formula & system & method & remark & result \\
\hline
reaction Al(N(CH3)2)* + H* → Al* + HN(CH3)2* on Al/Cu-terminated η2-CuAl(001) (axes b < c < a) & - & rev-vdW-DF2 & this method missed its lab check; the saddle is only one stage's, and another may be higher; a lower path, on which other bonds change too, may exist; DFT didn't follow the whole path & activation barrier from the separately adsorbed reactants 1.59 eV \\
amorphous InGaZn4O7 capped with amorphous HfO2 & O atom (bonded to 1 Zn at 1.93 Å and 2 Hf at 2.00 to 2.16 Å; 3.5 Å from the defect's centre; 1.2 Å into the amorphous HfO2 from the interface) at an O vacancy (charge +2; 2.0 Å into the amorphous InGaZn4O7 from the interface) in a stack & r²SCAN ΔSCF on HSE06 geometries & atoms' shifts narrowly missed their lab check; one small model of the interface; includes a wider rearrangement of the stack; atoms move off their sites & core-level O 1s binding-energy shift (relative to the mean line inside the amorphous HfO2 without the defect) 0.48 eV \\
the reaction Ni(CH3CH(CH3)NC(CH3)NC(CH3)CH3)* → Ni* + CH3CH(CH3)NC(CH3)NC(CH3)CH3* on Al-terminated NiAl(100) & - & rev-vdW-DF2 & an earlier saddle may be higher & Ni-N distance in the transition state (breaking bond) 3.52 Å; magnitude of the transition state's imaginary frequency (rigid slab) 82 cm-1; net Bader charge on the adsorbate in the transition state -2.78 e; zero-point correction to the forward barrier -0.01 eV \\
(0001) face of β-Si3N4 bearing 6.0 NH2 and 6.0 NH per 100 Å² & reaction N-Zr(NMe2)3* + NH3 + NH3 → N-Zr(NH2)(NMe2)2* + HNMe2 + NH3 (co-reactant's ligand exchange; following N-H* + Zr(NMe2)4 → N-Zr(NMe2)3* + HNMe2; the grafted Zr is bonded to one NH and one NH2 of the surface), simulation cell of area 1.50 nm² & r²SCAN+rVV10 & this method missed its lab check on barriers & activation barrier (from the adsorbed state) 0.92 eV; transition-state energy (relative to the separated reactants) -0.06 eV; reverse barrier (from the adsorbed products) 0.70 eV; overall barrier (largest rise from any state to a later one, desorption included) 1.25 eV \\
a-InZnO (In:Zn = 1:2) & O atom (bonded to 2 In and 2 Zn; 3.48 Å from the defect) at an O vacancy (charge +2; the missing O was bonded to 2 In and 2 Zn; nearest metals In at 2.2 Å, Zn at 2.2 Å, In at 2.3 Å, Zn at 2.8 Å and Zn at 3.4 Å) & LAK on r²SCAN geometries & such values missed their lab check; a learned potential made the glass & quadrupole coupling C_Q of ¹⁷O 1.74 MHz \\
α-cristobalite SiO2(101) with 4.9 single silanols per nm² & reaction O-Sb(OEt)2* + H2O → O-Sb(OH)(OEt)* + EtOH (co-reactant's ligand exchange; following O-H* + Sb(OEt)3 → O-Sb(OEt)2* + EtOH; the grafted Sb is bonded to one O of the surface), 1.63 nm² cell & rev-vdW-DF2//r²SCAN+rVV10 & r2SCAN+rVV10 missed its lab check on barriers & activation barrier (from the adsorbed state) 0.87 eV; transition-state energy (relative to the separated reactants) 0.13 eV; reverse barrier (from the adsorbed products) 0.03 eV; overall barrier (largest rise from any state to a later one, desorption included) 0.99 eV \\
a free-standing (011) film of 8 cation layers cut from monoclinic (P21/c) Hf0.5Zr0.5O2 & Hf and Zr in alternate planes, with 3 NH3 taken up on each face per 38 Å² cell & one-shot HSE06 on r²SCAN+rVV10 orbitals and geometries & not checked against measurements & surface energy (mean of both faces, relative to the crystal and free NH3 at 0 K) 0.4 J/m²; energy relative to the bulk monoclinic (P21/c) phase and free NH3 at 0 K 121.1 meV per cation; energy change from the bare film (per NH3 taken up, negative if favorable) -0.887 eV \\
N_O near the SiO2/GaN polar-face interfaces & interface 1 between GaN (Ga face, (0001)) and amorphous SiO2, 1.3 Å into the SiO2, mixed site with 1 Ga and 1 Si neighbours & HSE06 hybrid DFT & one site in one model & net spin moment (charge state -1) 0.00 μB; length of the N atom's shortest bond, to Si (charge state -1) 1.716 Å; intrinsic atomic orbital (IAO) charge of the N atom (charge state -1) -0.97 e \\